Calculated properties

According to AM05, the (100) face of Ta-W-Mo compound Ta2WMo2 (C2/m, monoclinic) (6.5 Å thick) has a density of electronic states g(E) within roughly 0.2 eV on either side of the Fermi level of 1.160 states/eV per atom. At the LDA level, rutile GeO2 shows a calculated lowest direct band-gap energy E_dir of 1.199 eV. Measurements on it find a band gap of 4.68 eV (rutile). At the r2SCAN level, a neutral missing aluminum atom (next to 8 Al and 4 Ti) in Ti-Nb-Al compound Ti4Nb3Al9 (P4/mmm, tetragonal) (pure-element reservoirs, 32-atom supercell) shows a formation energy of 1.36 eV. According to r2SCAN, a neutral missing carbon atom (site 3 of 3) in tantalum carbide Ta8C5 (R-3m, rhombohedral) (26-atom simulation cell) has an avg. 1NN radial relaxation around the defect (+ outward, − inward) of 0.001 Å and a greatest distance moved by any host atom of 0.058 Å.